First-principles data

According to PET-MAD, on structures that it relaxed and DFT didn't, the (130) surface of YPdAu in Cmcm (remark: on (130), C next to Y, H to Pd and Y) has a MLIP activation barrier Ea for CH4 dissociation from the gas phase at MLIP-optimized geometries of 0.70 eV, an activation energy for CH4* dissociation (ML potential energies and geometries) of 1.06 eV, a transition-state energy for CH4 dissociation (MLIP energies and geometries) of 0.70 eV and an E_ads(dissociated CH4, adjacent fragments, MLIP//MLIP) of -0.01 eV.

According to PET-MAD, on structures that it relaxed and DFT didn't, a (110)-oriented surface of MnFe3Al4 in I4/mmm (remark: on the MnFeAl2 side of (110), next to Mn) has a MLIP activation barrier Ea for CH4 dissociation from the gas phase at MLIP-optimized geometries of 0.60 eV, an activation energy for CH4* dissociation (ML potential energies and geometries) of 0.70 eV and a transition-state energy for CH4 dissociation (MLIP energies and geometries) of 0.60 eV.

At the PET-MAD, on structures that it relaxed and DFT didn't level, a (10-12)-oriented surface of Ba8Nb7O24 in P-3m1 (remark: on (10−12), C next to Nb, H to Ba and Nb) shows a MLIP activation barrier Ea for CH4 dissociation from the gas phase at MLIP-optimized geometries of 0.404 eV, an activation energy for CH4* dissociation (ML potential energies and geometries) of 0.98 eV, a transition-state energy for CH4 dissociation (MLIP energies and geometries) of 0.40 eV and an E_ads(dissociated CH4, adjacent fragments, MLIP//MLIP) of -0.37 eV.

At the PET-MAD, on structures that it relaxed and DFT didn't level, the (100) surface of HfMoAl in Amm2 (remark: on the MoAl2 side of (100), next to Mo) shows a MLIP activation barrier Ea for CH4 dissociation from the gas phase at MLIP-optimized geometries of 0.353 eV, an activation energy for CH4* dissociation (ML potential energies and geometries) of 0.74 eV, a transition-state energy for CH4 dissociation (MLIP energies and geometries) of 0.35 eV and an E_ads(dissociated CH4, adjacent fragments, MLIP//MLIP) of -0.31 eV.

According to PET-MAD, on structures that it relaxed and DFT didn't, the (11-21) surface of ScMnSi in P-62m (remark: on the MnSi side of (11−21), with the saddle 0.12 eV below the gas) has a MLIP activation barrier Ea for CH4 dissociation from the gas phase at MLIP-optimized geometries of 0.00 eV.